## CuMgSe₃Y (P2₁/m), electron carriers
r²SCAN + spin-orbit coupling results
remark: The undoped crystal's own electrons and holes change the coefficient by 10 μV/K or more up to 10¹⁸ per cm³ at 900 K, and the second set's often at heavier doping and lower temperature too. Those values hang on the gap, and on giving electrons and holes the same relaxation time. r2SCAN usually makes a gap too narrow. HSE06 gives these bands a gap of 1.54 eV
thermopower S with 1e+18 carriers/cm³ at 600 K: -498 uV/K
thermopower S with 1e+19 carriers/cm³ at 600 K: -303 uV/K
thermopower S with 1e+20 carriers/cm³ at 600 K: -128 uV/K

## LaPt (Cmcm)
PBEsol + spin-orbit coupling results
resistivity at room temperature with current parallel to a: 19 uOhm cm
300 K resistivity in the b direction: 28 uOhm cm
c-axis resistivity at room temperature: 14 uOhm cm

## WMo3Se4S4 (P3m1)
r²SCAN+rVV10 results
calculated band gap Eg: 0.61 eV

## F₆GaLa (Fm-3m), hole-type charge carriers
r²SCAN + spin-orbit coupling results
remark: The holes are so heavy that they may hop rather than move in bands, which the calculation assumes
highest power factor normalised by the relaxation time at room temperature: 23 ×10¹⁰ W/(m K² s)
highest power factor normalised by the relaxation time at 600 K: 26 ×10¹⁰ W/(m K² s)
highest power factor normalised by the relaxation time at 900 K: 27 ×10¹⁰ W/(m K² s)

## 2H-aluminum phosphide
r2SCAN results
static dielectric constant: 9.6
experiment: AlP (F-43m): static permittivity = 9.8 (300 K)

## Ba3Se2S (Immm), at 300 K
r²SCAN+rVV10 results
lattice thermal conductivity along the a axis: 5.4 W/mK
lattice thermal conductivity along [010]: 5.7 W/mK
lattice thermal conductivity along the c axis: 5.0 W/mK

## Mg₂O₃Zn (P-3m1), 600 K
r2SCAN results
single-grain lattice thermal conductivity κl (a axis, 100 nm grain): 6.1 W/mK
lattice contribution to the thermal conductivity along b within one grain of size 100 nm: 6.1 W/mK
phonon thermal conductivity in the c direction inside one 100 nm grain: 3.0 W/mK

## Li2SnS3 (C2/c), holes
HSE06 + spin-orbit coupling results
thermopower S with 1e+18 carriers/cm³ at room temperature: 663 uV/K
thermopower S with 1e+19 carriers/cm³ at room temperature: 465 uV/K
thermopower S with 1e+20 carriers/cm³ at room temperature: 271 uV/K
thermopower S with 1e+21 carriers/cm³ at room temperature: 103 uV/K